Simulation summary

ωB97M-V//PBE0-D3(BJ) run on gas-phase reaction TiCp2Br2 → TiCp2Br + Br (remark: unsure, as CCSD(T) disagrees) finished: bond strength as the dissociation enthalpy at T = 298 K = 214.6 kJ/mol, ΔG_rxn at 298 K and 1 bar = 170 kJ/mol, ΔG_rxn at 500 K and 1 bar = 140 kJ/mol, ΔG_rxn at 700 K and 1 bar = 109 kJ/mol
harmonic transition-state theory on RPBE//rev-vdW-DF2 run on formation of cyclo[CH2CH2CH2CH2CH]* and H* from cyclo[CH2CH2CH2CH2CH2]* on the Si termination of PtSi(011) (lattice constants b < a < c) (remark: the reactant is unbound in this method, so this means little) finished: log10(k_f/s⁻¹) at 200 °C = -0.9, log10(k_f/s⁻¹) at 300 °C = 1.3, log10(k_f/s⁻¹) at 400 °C = 2.8
RPBE//r2SCAN+rVV10 run on uncovered monoclinic HfO2(-111), reaction MoF6 → MoF5* + F* (dissociative adsorption), 1.31 nm² supercell (remark: r2SCAN+rVV10 missed its lab check on barriers; a higher saddle may lie on the way; a lower path may exist; the saddle covers only a later part of the step) finished: energy barrier measured from the start of the path = 1.21 eV, E_TS − E(separated reactants) = -1.38 eV, overall energy barrier (largest rise from any state to a later one) = 1.30 eV
r2SCAN run on amorphous oxide of Ga and Zn in the atomic ratio 2:1, O atom (bonded to 2 Ga and 1 Zn; 3.10 Å from the defect) at an O vacancy holding two H (charge +2; as one H on metal and a hydroxyl; the missing O was bonded to 3 Ga; nearest metals Ga at 1.6 Å, Ga at 2.0 Å, Ga at 2.7 Å, Ga at 3.4 Å and Ga at 3.4 Å) (remark: such values missed their lab check; a learned potential made the glass; includes a lasting rearrangement of the glass) finished: oxygen-17 quadrupolar coupling C_Q = 5.66 MHz, asymmetry parameter η of the electric field gradient tensor = 0.27
r2SCAN run on non-crystalline InGaZnO4, O atom (neighbours Ga at 1.88 Å (which has 4 O), In at 2.06 Å (5 O), In at 2.10 Å (5 O); 2.52 Å from the defect) at an O vacancy holding one H (charge -1; as H on metal; the missing O was bonded to 1 In, 1 Ga and 1 Zn; nearest metals In at 1.9 Å, Ga at 2.1 Å, Zn at 2.1 Å, Ga at 2.8 Å and Ga at 3.2 Å) (remark: not checked against measurements; a learned potential made the glass; it may ionize in a larger cell; metals trap two of the electrons, and in HSE06 such forms are almost never as stable as charge +1; without the cell's charged background, about 0.2 eV higher per unit of positive charge; with the core hole its sign may differ) finished: O 1s binding energy shift without final-state effects, relative to the O average in the defect-free film = 0.03 eV, O 1s BE shift (initial state only, same atom, defective minus pristine) = -0.59 eV
transition-state theory on r2SCAN+rVV10 with PBEsol's prefactor run on a single Mo adatom on Ru(0001) with Sn in a quarter of its top layer (remark: not checked against measurements; the slab's magnetism may be an artefact; the added element's arrangement is assumed) finished: rate constant k_hop(25 °C) per path, easiest direction = 4.1e-16 s⁻¹, rate constant k_hop(100 °C) per path, easiest direction = 1.7e-10 s⁻¹, rate constant k_hop(250 °C) per path, easiest direction = 0.00040 s⁻¹, rate constant k_hop(400 °C) per path, easiest direction = 1.4 s⁻¹
HSE06 on r2SCAN geometries run on BN in F-43m, no. 216, Ge_N at the (111) CTB, ortho-twin, in the -1 charge state (remark: not checked against measurements) finished: dopant segregation energy at the site closest to the fault plane, taken from the side of the polar fault with the lower dopant energy, negative values meaning segregation is favored = -0.147 eV
LDA on r2SCAN+rVV10 geometries run on vacancy of Pb paired with a vacancy of O at the 180° domain wall on (100) in tetragonal PbTiO3, with a and b clamped to SrTiO3, charge 0, defect at (0, 0, 0) and (-0.5, -0.5, 0) of the non-polar parent's cell, one defect per 65 Å² of wall (remark: not checked against measurements; the defect partly reverses its neighbours) finished: domain-wall binding energy of the defect (positive = bound) = 0.447 eV, absolute value of the defect energy difference between the two domains = 0.002 eV
RPBE//rev-vdW-DF2 run on Ti(NH3)Br2* → Ti(NH2)Br2* + H* on N/Ti-terminated TiN(100) finished: transition-state energy relative to the adsorbed reactant = 0.84 eV
PBEsol ΔSCF on r2SCAN+rVV10 geometries run on bare NiAl(110) surface, surface Al atom (bonded to 6 Ni and 4 Al, and to Cl of the adsorbate; level with the adsorbate-free surface's top heavy atom; one of 4 alike) beside reacted Cl2 (split into 2 × Cl (on Al and Ni)), surface coverage 1.08 nm⁻² (remark: its lab check passed, but had no case like this; other products may be lower) finished: ΔBE(Al 2p3/2) vs. the substrate peak = 0.20 eV
harmonic transition-state theory on optB88-vdW//rev-vdW-DF2 run on reaction Ir(acac)(CO)2* + H* → Ir(CO)2* + Hacac* on Ir(111), Hacac: acetylacetone (enol), acac: acetylacetonate (remark: the same calculation in rev-vdW-DF2 missed its lab check on barriers; the saddle is only one stage's, and another may be higher; DFT didn't follow the whole path; the saddle is mainly another motion than the bond's breaking) finished: log10 of the forward rate coefficient in s⁻¹ per surface site at 200 °C, for unit coverages of the reactants = -4.9, log10 of the forward rate coefficient in s⁻¹ per surface site at 300 °C, for unit coverages of the reactants = -1.9, log10 of the forward rate coefficient in s⁻¹ per surface site at 400 °C, for unit coverages of the reactants = 0.3, 300 °C reverse rate constant per site at unit coverages, log10(k/s⁻¹) = 3.9
HSE06-D3(BJ)//r2SCAN+rVV10 run on hydroxylated α-cristobalite SiO2(101) surface with a single-silanol density of 4.9 OH/nm², etch step (*O)3SiH + H2O(g) → (*O)2SiH(OH) + *OH (H2O breaking the Si-O back bond), 1.63 nm² supercell (remark: not checked against measurements) finished: pre-reaction adsorption energy, negative for a bound state = -0.64 eV, energy change from the separated reactants to the product = 0.45 eV, reaction energy from the separated reactants to the product, at the best site found = -0.06 eV